According to r²SCAN, VCuAl (I4mm) has a mass per unit volume of 5.995 g/cm³, an average nearest-neighbor distance of 2.567 angstrom, a length of lattice vector a of 2.712 angstrom, a c lattice constant of 10.65 angstrom and an average nearest-neighbor distance at the 12-coordinate V site of 2.670 angstrom.
At the HSE06 level, Rb3Cu2I5 (Immm) shows a mass per unit volume of 4.400 g/cm³, an average nearest-neighbor distance of 3.058 angstrom, a length of lattice vector a of 4.513 angstrom, a lattice parameter b of 6.549 angstrom, a c lattice constant of 25.99 angstrom and a mean Cu–neighbor distance (5 nearest neighbors) of 2.885 angstrom.
At the r²SCAN level, niobium monoboride (Pnma) shows a mass per unit volume of 7.536 g/cm³, an average nearest-neighbor distance of 2.146 angstrom, a length of lattice vector a of 6.146 angstrom, a lattice parameter b of 3.172 angstrom, a c lattice constant of 4.688 angstrom and an average nearest-neighbor distance at the 7-coordinate Nb site of 2.438 angstrom. Measurements on NbB (Cmcm) find a density of 7.5 g/cm³.
At the r²SCAN level, MgRhCu2 (I-4m2) shows a mass per unit volume of 7.944 g/cm³, an average nearest-neighbor distance of 2.632 angstrom, a length of lattice vector a of 3.844 angstrom, a c lattice constant of 7.196 angstrom and an average nearest-neighbor distance at the 12-coordinate Rh site of 2.661 angstrom.
At the r²SCAN level, hafnium orthosilicate (P-421m) shows a mass per unit volume of 7.446 g/cm³, an average nearest-neighbor distance of 1.831 angstrom, a length of lattice vector a of 4.495 angstrom, a c lattice constant of 5.972 angstrom and an average nearest-neighbor distance at the 6-coordinate Si site of 1.824 angstrom. As measured, HfSiO4 (hafnon (zircon type), I41/amd) has a density of 6.97 g/cm³.
According to r²SCAN, BeCdZn2Se4 (Cm) has a mass per unit volume of 5.203 g/cm³, an average nearest-neighbor distance of 2.371 angstrom, a length of lattice vector a of 13.31 angstrom, a lattice parameter b of 3.981 angstrom, a c lattice constant of 6.941 angstrom and an angle β between the conventional lattice vectors a and c of 99.64 deg.
According to r²SCAN, BiAlPAs (R3m) has a mass per unit volume of 5.159 g/cm³, an average nearest-neighbor distance of 2.537 angstrom, a length of lattice vector a of 4.030 angstrom, a c lattice constant of 46.94 angstrom and an average nearest-neighbor distance at the 4-coordinate Bi site of 2.838 angstrom.
According to r²SCAN, Y5SbP4 (Immm) has a mass per unit volume of 4.716 g/cm³, an average nearest-neighbor distance of 2.843 angstrom, a length of lattice vector a of 4.070 angstrom, a lattice parameter b of 5.818 angstrom, a c lattice constant of 20.52 angstrom and an average nearest-neighbor distance at the 6-coordinate P site of 2.874 angstrom.
According to r²SCAN+D3(BJ), Zr2TiSe4Te2 (C2/m) has a mass per unit volume of 5.606 g/cm³, an average nearest-neighbor distance of 2.667 angstrom, a length of lattice vector a of 14.65 angstrom, a lattice parameter b of 3.762 angstrom, a c lattice constant of 9.010 angstrom and an angle β between the conventional lattice vectors a and c of 107.1 deg.
According to GGA-PBEsol, potassium hexafluorotantalate (R-3) has a mass per unit volume of 2.936 g/cm³, an average nearest-neighbor distance of 2.000 angstrom, a length of lattice vector a of 6.439 angstrom, a c lattice constant of 15.78 angstrom and an average nearest-neighbor distance at the 6-coordinate K site of 2.646 angstrom.
According to r²SCAN, LaPdGe2Si (I4mm) has a mass per unit volume of 7.105 g/cm³, an average nearest-neighbor distance of 2.609 angstrom, a length of lattice vector a of 4.480 angstrom, a c lattice constant of 9.752 angstrom and an average nearest-neighbor distance at the 4-coordinate Ge site of 2.565 angstrom.
According to r²SCAN+D3(BJ), Al4Se4BrClI2 (P1) has a mass per unit volume of 3.629 g/cm³, an average nearest-neighbor distance of 2.356 angstrom, a length of lattice vector a of 7.630 angstrom, a lattice parameter b of 7.716 angstrom, a c lattice constant of 7.944 angstrom and an average nearest-neighbor distance at the 3-coordinate Se site of 2.442 angstrom.
At the r²SCAN level, Zr3As4 (I-43d) shows a mass per unit volume of 6.993 g/cm³, an average nearest-neighbor distance of 2.788 angstrom, a length of lattice vector a of 8.166 angstrom and an average nearest-neighbor distance at the 9-coordinate As site of 2.910 angstrom.
According to HSE06, HgIn2Te3Se (Cm) has a mass per unit volume of 6.112 g/cm³, an average nearest-neighbor distance of 2.721 angstrom, a length of lattice vector a of 8.795 angstrom, a lattice parameter b of 8.661 angstrom, a c lattice constant of 6.366 angstrom and an angle β between the conventional lattice vectors a and c of 91.66 deg.
At the r²SCAN+rVV10 level, cobalt(III) bromide (C2/m) shows a mass per unit volume of 5.143 g/cm³, an average nearest-neighbor distance of 2.389 angstrom, a length of lattice vector a of 6.099 angstrom, a lattice parameter b of 10.56 angstrom, a c lattice constant of 6.285 angstrom and an angle β between the conventional lattice vectors a and c of 107.6 deg.
At the r²SCAN level, GeSiO4 (C2221) shows a mass per unit volume of 3.180 g/cm³, an average nearest-neighbor distance of 1.641 angstrom, a length of lattice vector a of 7.035 angstrom, a lattice parameter b of 7.046 angstrom and a c lattice constant of 6.942 angstrom.
At the r²SCAN+D3(BJ) level, In2Ga2TeSe2S (Cm) shows a mass per unit volume of 5.118 g/cm³, an average nearest-neighbor distance of 2.492 angstrom, a length of lattice vector a of 16.93 angstrom, a lattice parameter b of 3.916 angstrom, a c lattice constant of 6.794 angstrom and an angle β between the conventional lattice vectors a and c of 98.39 deg.
At the GGA-PBEsol level, InGaB2N4 (Amm2) shows a mass per unit volume of 5.921 g/cm³, an average nearest-neighbor distance of 1.724 angstrom, a length of lattice vector a of 2.867 angstrom, a lattice parameter b of 5.779 angstrom, a c lattice constant of 8.875 angstrom and a N-site bond distance averaged over the first neighbor shell of 1.716 angstrom.
According to r²SCAN, YScCuAg (F-43m) has a mass per unit volume of 6.180 g/cm³, an average nearest-neighbor distance of 2.987 angstrom, a length of lattice vector a of 6.897 angstrom and an average nearest-neighbor distance at the 8-coordinate Cu site of 2.987 angstrom.
According to r²SCAN, Mg2Ag6B (Fm-3m) has a mass per unit volume of 7.768 g/cm³, an average nearest-neighbor distance of 2.367 angstrom, a length of lattice vector a of 8.454 angstrom and an Ag-site bond distance averaged over the first neighbor shell of 2.189 angstrom.
According to r²SCAN, Sr2BaPbTe4 (P2/m) has a mass per unit volume of 5.524 g/cm³, an average nearest-neighbor distance of 3.352 angstrom, a length of lattice vector a of 8.273 angstrom, a lattice parameter b of 4.782 angstrom, a c lattice constant of 8.302 angstrom and an angle β between the conventional lattice vectors a and c of 109.4 deg.
At the r²SCAN level, Cd3SeC3 (P-6m2) shows a mass per unit volume of 6.454 g/cm³, an average nearest-neighbor distance of 2.057 angstrom, a length of lattice vector a of 3.937 angstrom, a c lattice constant of 8.667 angstrom and a Cd-site bond distance averaged over the first neighbor shell of 2.633 angstrom.
At the r²SCAN level, Ga3AlN2As2 (Pmm2) shows a mass per unit volume of 5.293 g/cm³, an average nearest-neighbor distance of 2.117 angstrom, a length of lattice vector a of 3.566 angstrom, a lattice parameter b of 3.612 angstrom, a c lattice constant of 10.08 angstrom and an average nearest-neighbor distance at the 4-coordinate N site of 2.047 angstrom.
At the HSE06 level, Cs2CdSnBr6 (Fm-3m) shows a mass per unit volume of 4.343 g/cm³, an average nearest-neighbor distance of 3.051 angstrom, a length of lattice vector a of 11.43 angstrom and an average nearest-neighbor distance at the 2-coordinate Br site of 2.857 angstrom.